First-principles data

HSE06 predicts that GaIr$_2$Ta (100) (No. 139) (d$_{slab}$ = 6.0 Å) (remark: doubtful: it includes the strain energy of another functional's geometry) has a γ$_{surf}$ of 3.0 J/m^2. PET-MAD-S 1.6 (machine-learned potential) predicts that CdK2CsF5 (Immm) has a formation enthalpy of -2.8 eV per atom. r2SCAN predicts that a neutral Cu-on-Al antisite (next to 8 Al, 1 Mo and 3 Ta) in TaMoCuAl8 (Cm) (33-atom cell) has a density of electronic states g(E) within roughly 0.4 eV on either side of the Fermi level of 0.259 states/eV per atom. HSE03+SOC predicts that CuIr$_2$Sc$_3$ (No. 123) has a calculated band gap of 0.0 eV. BLYP predicts that CN$_6$Ta$_5$W$_2$ (No. 156) has a density of electronic states g(E) within roughly 0.4 eV on either side of the Fermi level of 0.308 states/eV per atom. r²SCAN+SOC gives Hf2CSe (R3m) (remark: doubtful: it includes the strain energy of another functional's geometry) a formation enthalpy of -1.3 eV per atom. SG4 gives Al$_3$Ir$_{14}$Pt (No. 6) (near configuration) (remark: doubtful: it includes the strain energy of another functional's geometry) a binding energy E$_b$ of the defect pair (negative for attraction) of 0.164 eV. rev-vdW-DF2 gives Hf$_2$PtSe$_6$Te$_2$V (No. 6) a density of electronic states g(E) within roughly 0.4 eV on either side of the Fermi level of 0.410 states/eV per atom, a spin polarization around the Fermi energy of 54.38 %, a largest single-site spin moment (m$_{max}$) of 1.389 μB and a HfPtSe$_3$Te–HfVSe$_3$Te mixing energy (Pm endmembers as reference) of 9.456 meV per atom. HSE06 gives a (10-10) film of Au5Al (about 13 Å thick ({11-20} on the underlying hexagonal axes), with Ag for the outermost Au) a density of electronic states g(E) within roughly 0.2 eV on either side of the Fermi level of 0.311 states/eV per atom. PBEsol+SOC predicts that Ni3Cu (R-3m) has a density of electronic states g(E) within roughly 0.2 eV on either side of the Fermi level of 1.377 states/eV per atom, a largest single-site spin moment (m$_{max}$) of 0.601 μB and a max. abs. orbital moment on a single atom of 0.047 μB. DD-RSH-CAM predicts that HfSnS4 (P-3m1) has a calculated max. energy gap near E$_F$ of 2.084 eV and a calculated ε(lowest unoccupied) − ε(highest occupied) of 2.084 eV. HSE06 gives the (10-10) surface of Zn6S5Se (P31m) (5.7 Å film) a γ$_{surf}$ of 0.4 J/m^2. r2SCAN gives an In-on-Ir substitution (In$_\text{Ir}$) in Ca$_4$IrO$_6$ (No. 167) (sublattice concentration 1/4) a cell length a of 9.406 angstrom, a c of 11.17 angstrom, a ⟨d$_{NN}$⟩ (dopant site, 6-fold coordination) of 2.162 angstrom and a change in cell volume per atom of 2.136 %. r²SCAN+D3(BJ) gives a sheet of ThOI2 (R3m) (1 layer) an average nearest-neighbor distance of 2.829 angstrom, a thickness excluding van der Waals radii of 4.746 angstrom and a cell length a of 4.037 angstrom. PBEsol gives ordered In$_{0.75}$Al$_{0.25}$N (11$\bar{2}$0) (No. 166) (d$_{slab}$ = 8.0 Å) a γ$_{surf}$ of 1.7 J/m^2. vdW-DF3-opt2 predicts that a neutral F interstitial defect (F$_\text{i}$) in SSeZr (No. 62) (pure-element reservoirs, 24-atom supercell) (remark: doubtful: it includes the strain energy of another functional's geometry) has a defect formation energy of -2.6 eV. PBEsol gives Cu$_3$NaS$_2$SeTeZr (No. 8) a formation enthalpy of -0.7 eV per atom. r2SCAN gives Sn3SiO8 (P2/m) a total (electronic + ionic) dielectric constant of 29. HSE06 gives Ca$_2$CuMg$_2$Se$_5$ (No. 44) (remark: doubtful: it includes the strain energy of another functional's geometry) a formation enthalpy of -1.3 eV per atom. SevenNet-0 (machine-learned potential) predicts that NbWPd2Si2 (P21/m) has a lowest ω$_{opt}$(Γ) (< 0 if imaginary) of 56.24 1/cm. PET-OMat-S (machine-learned potential) predicts that AlCuNb (No. 107) has a second-order elastic constant C$_{44}$ of 110.9 GPa, a Hill-averaged Poisson ratio of 0.288, a longitudinal sound speed in the polycrystalline material of 6.026 km s⁻¹, an aggregate shear-wave velocity V$_S$ of 3.287 km s⁻¹ and a Debye characteristic temperature from elastic data of 442.7 K. r²SCAN+rVV10 gives a Pt-on-Ag substitution (Pt$_\text{Ag}$) in AgBr$_3$Rb$_2$ (No. 62) (sublattice concentration 1/8) a total spin magnetic moment of the cell of 1 μB and a largest single-site spin moment (m$_{max}$) of 0.681 μB. r2SCAN gives YZn$_6$Zr$_5$ (001) (No. 71) (d$_{slab}$ = 21.2 Å) a γ$_{surf}$ of 1.8 J/m^2. HSE06 predicts that Bi$_2$Li$_4$Sr (No. 12) has a calculated band gap of 1.0 eV. SevenNet-0 (machine-learned potential) gives a Sb-on-Te substitution (Sb$_\text{Te}$) (site 2 of 3) in SeTe$_2$Zn$_3$ (No. 25) (sublattice concentration 1/8) a substitution energy of 1.0 eV. HSE06 gives a neutral Nb antisite on the Mo site (Nb$_\text{Mo}$) (next to 8 Mo) in Mo$_5$NbTi$_2$ (No. 139) (32-atom supercell) a density of electronic states g(E) within roughly 0.4 eV on either side of the Fermi level of 0.902 states/eV per atom. r2SCAN predicts that a Pb-on-In substitution (Pb$_\text{In}$) (site 2 of 2) in Br$_3$InTl (No. 146) (sublattice concentration 1/6) has a cell length a of 7.960 angstrom, a c of 20.13 angstrom, a ⟨d$_{NN}$⟩ (dopant site, 6-fold coordination) of 3.018 angstrom and a change in cell volume per atom of 0.444 %. PBEsol+DMFT gives a neutral Y vacancy in Y2CrAgC (P4/mmm) (30-atom cell) a largest long-lived d-shell local moment in the paramagnetic state of 2.840 μB and a max. instantaneous d moment of 3.198 μB. vdW-DF-C09 predicts that a sheet of Sc2PTe2 (R-3m) (3 layers) has a density of electronic states g(E) within roughly 0.2 eV on either side of the Fermi level of 0.510 states/eV per atom. r2SCAN gives a neutral native Sr interstitial (Sr$_\text{i}$) in In$_7$MgSr$_2$ (No. 115) (pure-element reservoirs, 40-atom supercell) a defect formation energy of 2.0 eV. MACE-MPA-0 (machine-learned potential) predicts that Fe substituting for Ir (next to 3 Al and 6 Th) in ThIrAl (P31m) (1 in 9) has a substitution energy of 1.9 eV. MVS gives Cd substituting for Ti in rock-salt TiC (Fm-3m) (1 in 16) a density of electronic states g(E) within roughly 0.4 eV on either side of the Fermi level of 0.203 states/eV per atom.